formula & system & functional & remark & log10 of the fractional coverage of physisorbed or chemisorbed intact molecules in equilibrium with the gas at 250 °C, not counting reactions \\
\hline
clean TiN(100) & tricarbonyl(trimethylenemethane)ruthenium adsorbed on a full inhibitor layer of 1,2-ethanedithiol (bound by ethanedithiol → C2H5S2* + ½ H2; 3.4 per nm²), less one molecule per cell,, 1.78 nm² cell, gas at 10 Pa & transition-state theory on optB88-vdW//r2SCAN+rVV10 & not checked against measurements; the reference layer relaxed to a lower form; with estimated vibrations & -5.4 \\
bare (110) face of tungsten & (cyclopentadienyl)tris(dimethylamido)hafnium adsorbed on a full inhibitor layer of butyltrihydroxysilane (bound by Si(nBu)(OH)3 → SiC4H11O3* + ½ H2; 5.4 per nm²), 1.48 nm² cell, gas at 10 Pa & transition-state theory on rev-vdW-DF2//r2SCAN+rVV10 & not checked against measurements; with estimated vibrations & -11.6 \\